Computed values

Task: estimate the r2SCAN+rVV10 result for a Si atom occupying an As lattice site in Al2SbAs in P-4m2 (an ordered alloy).
Answer: Bader charge of the Si atom (defect charge 0) -2.25 e and Bader charge of the Si atom (defect charge -1) -2.34 e